DFT results

BeZnGe2As4 (102) (I-42m) by r²SCAN -> non-dissociative CO2 adsorption energy with the r2SCAN functional -0.17 eV
MgCuAs (410) (Pnma) by r²SCAN -> non-dissociative CO2 adsorption energy with the r2SCAN functional -0.34 eV
PdCu3Au4 (P4/mmm), (104) surface by r²SCAN -> non-dissociative CO2 adsorption energy with the r2SCAN functional -0.13 eV
Sc4Sb3Te (010) (Cmmm) by r²SCAN -> non-dissociative CO2 adsorption energy with the r2SCAN functional -0.90 eV
indium bismuthide (110) (F-43m) by r²SCAN -> non-dissociative CO2 adsorption energy with the r2SCAN functional -0.14 eV
TlPb2Se3 (010) (Immm) by r²SCAN -> non-dissociative CO2 adsorption energy with the r2SCAN functional -0.14 eV
BaAuAs (0001) (P63/mmc) by r²SCAN -> non-dissociative CO2 adsorption energy with the r2SCAN functional -1.03 eV
AuGa (011) (Pnma) by r²SCAN -> non-dissociative CO2 adsorption energy with the r2SCAN functional -0.10 eV
RuTlSn4 (010) (Cmcm) by r²SCAN -> non-dissociative CO2 adsorption energy with the r2SCAN functional -0.12 eV
Cu6PbSn (001) (Pmm2) by r²SCAN -> non-dissociative CO2 adsorption energy with the r2SCAN functional -0.11 eV
HfZnAl (Imma), (011) surface by r²SCAN -> non-dissociative CO2 adsorption energy with the r2SCAN functional -2.52 eV
LaNi2As2 (P4/nmm), (112) surface by r²SCAN -> non-dissociative CO2 adsorption energy with the r2SCAN functional -1.38 eV